First-principles data

Within HISS, an O dangling bond backed by one Si near the amorphous SiO<sub>2</sub>/monolayer MoS<sub>2</sub> interface (0.7 Å deep in a-SiO<sub>2</sub>, measured from interface 2) (remark: one site in one model; includes a wider rearrangement of the stack; the defect moves or rebonds away from this site; the same calculation in HSE06 missed its lab check) is found to have a +1/-1 transition energy above the valence-band top of single-layer MoS<sub>2</sub> of 0.89 eV.

Within r2SCAN+rVV10, a near-interfacial O_i defect in the a-Al<sub>2</sub>O<sub>3</sub>/single-layer MoS<sub>2</sub> heterostructure (z = 5.5 Å into a-Al<sub>2</sub>O<sub>3</sub> (z = 0 at interface 1), bonding neighbors: q = +1, 2 Al + 1 O, and q = -2, 3 Al) (remark: one site in one model; one charge is only metastable; the glass itself may hold the carrier; the same calculation in HSE06 missed its lab check) is found to have a +1/0 transition energy above the valence-band top of single-layer MoS<sub>2</sub> of -0.18 eV.

interstitial O near the interface of amorphous HfO2 on monolayer MoS2 (0.1 Å into the monolayer MoS2 from interface 1, bonded to 1 S at charge 0, bonded to 1 H + 1 Hf at charge -2) was studied in HISS (remark: one site in one model; the defect moves or rebonds away from this site; the same calculation in HSE06 missed its lab check), where its 0/-2 transition energy above the valence-band top of single-layer MoS<sub>2</sub> equals 1.66 eV.